First-principles data

Crystal & Symmetry & Theory & Remark & Result \\
\hline
Cs$_4$Al$_2$O$_4$(O$_2$) & C2/m, No. 12 & r2SCAN0 & without LO-TO splitting & highest optical phonon frequency at Γ 949 1/cm \\
GaAlS$_3$ & Cm, No. 8 & HSE06 & - & calculated band gap E$_g$ 3.03 eV \\